- rutile VO2 (P42/mnm, tetragonal): r²SCAN (remark: without LO-TO splitting) highest-frequency Γ mode without LO–TO splitting 645 cm⁻¹; vs experiment: VO2 (low-temperature phase, P21/c): highest zone-centre phonon = 710 cm⁻¹ (infrared-active, E perpendicular to a_m, infrared spectroscopy)
- CaCuAl4Ge2 (R-3m), on the lattice of CaAuAl4Ge2: GGA-PBEsol (remark: without LO-TO splitting) highest-frequency Γ mode without LO–TO splitting 290 cm⁻¹
- B2NP (P3m1): N12 (remark: without LO-TO splitting) highest-frequency Γ mode without LO–TO splitting 970 cm⁻¹
- Pb3GeSe4 (R-3m, rhombohedral): GGA-PBEsol (remark: without LO-TO splitting) highest-frequency Γ mode without LO–TO splitting 166 cm⁻¹
- C40 NbSi2: r²SCAN (remark: without LO-TO splitting) highest-frequency Γ mode without LO–TO splitting 396 cm⁻¹
- Ga2Sb (P63/mmc, hexagonal), uniaxial [0001] strain of +2.4%: r²SCAN (remark: without LO-TO splitting) highest-frequency Γ mode without LO–TO splitting 132 cm⁻¹
- ordered Si0.5Ge0.125Sn0.375 (Cm, monoclinic): GGA-PBEsol (remark: without LO-TO splitting) highest-frequency Γ mode without LO–TO splitting 414 cm⁻¹
- α-O (C2/m), at 6 GPa: r2SCAN+D3(BJ) (remark: without LO-TO splitting) highest-frequency Γ mode without LO–TO splitting 1633 cm⁻¹
- ordered BaZn0.5Cd0.5 (Fm-3m, cubic): GGA-PBEsol (remark: without LO-TO splitting) highest-frequency Γ mode without LO–TO splitting 95 cm⁻¹
- C49 ZrSi2, +3% strain along the [100] axis, no transverse cell relaxation: GGA-PBEsol (remark: without LO-TO splitting) highest-frequency Γ mode without LO–TO splitting 427 cm⁻¹
- Zr2SnPtS8 (P3m1, trigonal), cell parameters taken from Ti2SnPtS8: r2SCAN+rVV10 (remark: without LO-TO splitting) highest-frequency Γ mode without LO–TO splitting 391 cm⁻¹
- NbAuZn (Cmcm, orthorhombic): GGA-PBEsol (remark: without LO-TO splitting) highest-frequency Γ mode without LO–TO splitting 205 cm⁻¹
- Sc2PtCuAl4 (Amm2, orthorhombic): GGA-PBEsol (remark: without LO-TO splitting) highest-frequency Γ mode without LO–TO splitting 391 cm⁻¹
- WRu3Si4 (R3), on the lattice of WRu3Ge4: GGA-PBEsol (remark: without LO-TO splitting) highest-frequency Γ mode without LO–TO splitting 395 cm⁻¹
- YAu2In (Fm-3m), on the lattice of ZrAu2In: WC (remark: without LO-TO splitting) highest-frequency Γ mode without LO–TO splitting 182 cm⁻¹
- ScSbO4 (Cmmm, orthorhombic): MACE-MPA-0 (machine-learned potential) (remark: without LO-TO splitting) highest-frequency Γ mode without LO–TO splitting 714 cm⁻¹